a-InGaZnO (In:Ga:Zn = 1:2:1), O atom (bonded to 1 In and 2 Ga at 1.81 to 2.13 Å), defect-free, melt-quenched sample 1
functional: r²SCAN with semicore states
remark: such values missed their lab check; a learned potential made the glass; the sign means little, as η is near 1
¹⁷O quadrupolar coupling constant C_Q: 5.35 MHz

reaction Ti(N(CH3)2)2Cl2* → Ti(CH3NCH2)(N(CH3)2)Cl2* + H* on Al-terminated γ-TiAl(110)
functional: optB88-vdW//rev-vdW-DF2
remark: the same calculation in rev-vdW-DF2 missed its lab check
energy barrier for the surface reaction from the adsorbed initial state: 1.42 eV
apparent activation energy relative to the gas-phase reactant: -0.99 eV